First-principles data

| Formula | Space group | System | Method | Remark | Result |
|---|---|---|---|---|---|
| SrCo2Zn3 | P6/mmm | - | DFT-r2SCAN | - | interband part of Im ε(ω) at a photon energy of 0.5 eV 32; interband part of Im ε(ω) at a photon energy of 0.75 eV 43; interband part of Im ε(ω) at a photon energy of 1 eV 38; interband part of Im ε(ω) at a photon energy of 1.25 eV 43; interband part of Im ε(ω) at a photon energy of 1.5 eV 31; interband part of Im ε(ω) at a photon energy of 2 eV 20 |
| hexagonal Fe3GeTi2 | No. 194 | - | DFT-r2SCAN | - | bulk elastic modulus 148 GPa |
| tetragonal P2Rh5SnY | No. 123 | - | DFT-r2SCAN | metallic, and in good metals electrons carry most of the heat | B/G 1.79; longitudinal wave velocity 5.84 km s⁻¹; S-wave velocity V_S 3.30 km s⁻¹; v_m 3.67 km s⁻¹; θ_Debye 440 K; minimum lattice thermal conductivity 1.1 W m⁻¹ K⁻¹ |
| orthorhombic Al2CoIr2ZnZr3 | No. 38 | - | DFT-r2SCAN | - | mean Bader basin volume V_Bader of Zr 13.5 Å3; mean Bader basin volume V_Bader of Co 22.2 Å3; mean Bader basin volume V_Bader of Ir 26.9 Å3; mean Bader basin volume V_Bader of Zn 15.1 Å3; mean Bader basin volume V_Bader of Al 9.2 Å3 |
| orthorhombic I5LiSrTl2 | No. 36 | - | r²SCAN+rVV10 | - | energy above the convex hull 6 meV/atom; cohesive energy 3.00 eV/atom; volumetric mass density 5.48 g/cm^3; E_form (SOC) -1.224 eV/atom |
| trigonal Cl6CrLiNa | No. 149 | - | r²SCAN+U | - | η of the EFG at Cr 0.00; unsigned quadrupole coupling constant (QCC) of Cr 7.27 MHz; maximum chromium nuclear quadrupole resonance (NQR) frequency 3.63 MHz; electric field gradient V_zz at Cl 10.8 ×10²¹ V/m²; η of the EFG at Cl 0.61; unsigned quadrupole coupling constant (QCC) of Cl 21.4 MHz |
| monoclinic Co2FeHf8 | No. 12 | - | DFT-r2SCAN | - | average volume per atom 18.8 Å3/atom |
| Y2Rh3GaSi4 | P-4m2 | - | DFT-r2SCAN | - | mean Bader basin volume V_Bader of Y 14.8 Å3; mean Bader basin volume V_Bader of Rh 21.2 Å3; mean Bader basin volume V_Bader of Ga 15.2 Å3; mean Bader basin volume V_Bader of Si 14.6 Å3 |
| orthorhombic Ga3MgSr | No. 63 | - | DFT-r2SCAN | - | mean Bader basin volume V_Bader of Sr 19.7 Å3; mean Bader basin volume V_Bader of Mg 9.0 Å3; mean Bader basin volume V_Bader of Ga 29.4 Å3 |
| YNiSn2 | Pnma | 119Sn Mössbauer spectrum | DFT-r2SCAN | - | average Mössbauer isomer shift (IS) referenced to CaSnO3 or SnO2 1.94 mm/s |
| La4MgZn2Al | R-3m | - | DFT-r2SCAN | - | 3p-projected electron count per Al site in the occupied bands 2.1; DOS-weighted average of E − E_F over occupied Al 3p states -1.27 eV |
| orthorhombic CNpO5Rb | No. 31 | - | r²SCAN+U | - | electric field gradient V_zz at Rb -2.59 ×10²¹ V/m²; η of the EFG at Rb 0.67; unsigned quadrupole coupling constant (QCC) of Rb 8.36 MHz; maximum rubidium nuclear quadrupole resonance (NQR) frequency 4.48 MHz; electric field gradient V_zz at C 2.74 ×10²¹ V/m²; η of the EFG at C 0.01 |